Simulation summary

Crystal	Symmetry	Case	Functional	Remark	Result
PtSn2Nb2S10	Cm	+1.5% shear strain between [001] and [010]	PBE+D3(BJ)	doubtful: the cells may differ in a second way, such as a distortion that only some of them made, so their differences needn't come from the stated change	average nearest-neighbor distance 2.412 Å; maximum first-shell bond length around sulfur 2.754 Å
VW	Cmmm	-	GGA-PBEsol	-	frequency of the lowest Γ-point optical mode (negative values denote imaginary frequencies) 217.5 1/cm